According to RPBE ΔSCF on r2SCAN+rVV10 geometries, a surface Ti atom (bonded to 8 Si, and to Cl of the adsorbate; 0.1 Å above the adsorbate-free surface's top heavy atom; one of 3 alike) beside reacted InCl3 (split into In (on Si) and 3 × Cl (on Ti)) on bare TiSi$_{2}$ (001) substrate (C54 phase) (0.64 nm⁻² coverage) (remark: its lab check passed, but had no case like this; the thin slab distorts; the surface is metastable, as it has a lower form; its calibration, in a metal, may not carry over; other products may be lower) has a Ti 2p3/2 core-level binding energy (CLBE, Fermi-level reference, aligned to one measured peak) of 454.20 eV.
At the HSE06 ΔSCF on r2SCAN+rVV10 geometries level, a surface Ti atom (bonded to 6 O; 1.5 Å below the adsorbate-free surface's top heavy atom) beside the adsorbed product of the step O-H* + Ti(OMe)4 → O-Ti(OMe)3* + MeOH on hydroxylated (001) surface of anatase TiO$_{2}$ with 4.7 terminal OH groups per nm² (0.78 nm⁻² coverage) (remark: its lab check passed, but had no case like this; the real surface's full reconstruction is left out; its calibration, in a metal, may not carry over; the product may have lower forms; less sure, as electrons probably drifted into a level that the hole pulls down; less sure for a transition metal in a compound) shows a Ti 2p3/2 binding energy (referenced to the vacuum level of the adsorbate-free surface, calibrated to one measured line) of 463.85 eV.
At the RPBE ΔSCF on r2SCAN+rVV10 geometries level, a surface Ti atom (bonded to 5 N, and to C of the adsorbate; 0.1 Å above the adsorbate-free surface's top heavy atom) beside intact adsorbed HCHO on clean TiN(100) (0.86 nm⁻² coverage) (remark: its lab check passed, but had no case like this; its calibration, in a metal, may not carry over) shows a Ti 2p3/2 core-level binding energy (CLBE, Fermi-level reference, aligned to one measured peak) of 454.95 eV.